formula  symmetry  case  theory  remark  result
amorphous In-Ga-Zn oxide (In:Ga:Zn = 1:3:6)  -  In atom (bonded to 6 O at 2.10 to 2.34 Å), defect-free, quenched sample 1  r2SCAN with semicore states  such values missed their lab check, which had only other elements; a learned potential made the glass  indium-115 quadrupolar coupling C_Q -189 MHz
a free-standing (010) film of 6 cation layers cut from polar orthorhombic (Pca21) ZrO2  -  polar axis c, with 2 H2O taken up on each face per 27 Å² cell  PBEsol on r2SCAN+rVV10 geometries  not checked against measurements; sensitive to the arrangement of H  vacuum-level difference ΔE<sub>vac</sub> between the two sides (absolute value) 0.00 eV
heavily Al-doped Si<sub>3</sub>Ge (P-4m2) with 1.04% substitution on the Si sublattice (3.8×10²⁰ cm⁻³)  -  ordered alloy, periodic array of neutral dopants, site beside 2 Si and 2 Ge, at the undoped r2SCAN lattice, site symmetry mm2, no spin-orbit coupling  r²SCAN  the same calculation in HSE06 missed its lab check; another form is close in energy, and other methods may prefer it  theoretical change in E<sub>g</sub> on adding as many holes to the undoped host in jellium 0.008 eV; hole effective mass from the plasma frequency (undoped host in jellium, same p) 0.324 m₀; unscreened plasmon energy of the undoped host at matched hole density in a homogeneous neutralizing background 1.27 eV
gaseous Sn(O)Me2⁺  -  doublet, cation of: dimethyloxotin  ωB97X-D3(BJ)  the ion is at best metastable  R_Sn–O 1.940 Å; center-to-ligand Sn-C separation 2.096 Å; ∠C–Sn–C 138 deg; angle C-Sn-O 111 deg
bixbyite Y<sub>2</sub>O<sub>3</sub>  -  Al<sub>i</sub> defect  DD-RSH-CAM  a lower state may be missing; the carriers may be the host's own; a charge may not be stable; the host's gap may be too wide; this method missed its lab check  trap level E<sub>t</sub> − E<sub>v</sub> (-/0) 6.15 eV; trap depth E<sub>c</sub> − E<sub>t</sub> (-/0) 0.93 eV
Heusler Ni2NbGa  Fm-3m  r2SCAN structure  HSE06 + Boltzmann transport with a constant mean free path  the same calculation in r2SCAN missed its lab check; the lattice has imaginary phonons at 295 K in one or more functionals  normal Hall coefficient at 295 K (low field, negative for n-type conduction) 3.42 ×10⁻¹⁰ m³/C
Os2Al3  I4/mmm  0.2 at.% excess Os  PBEsol + dilute-defect thermodynamics  the same calculation in r2SCAN missed its lab check on diffusion in compounds; uses lower magnetic states in which it wasn't relaxed  total effective activation energy (vacancy formation plus migration) for diffusion perpendicular to the c axis by Al vacancies at 300 °C 2.72 eV; apparent basal-plane diffusion activation energy at 300 °C, Al antisite–vacancy complex mechanism, formation plus migration 7.22 eV; apparent basal-plane diffusion activation energy at 300 °C, Os antisite–vacancy complex mechanism, formation plus migration 2.59 eV; E<sub>a</sub>,eff(Al_i, basal, 300 °C), formation + migration 5.69 eV
SiO<sub>2</sub> on (001)-oriented Si with 1.5% compressive biaxial strain applied  -  O atom (bonded to 2 Si at 1.59 Å with an angle of 167°; 5.8 Å into the amorphous SiO2 from the interface) in a stack  r2SCAN ΔSCF on HSE06 geometries  atoms' shifts narrowly missed their lab check; one small model of the interface  ΔE<sub>B</sub>(O 1s) referenced to the average line position inside the a-SiO<sub>2</sub> layer -0.08 eV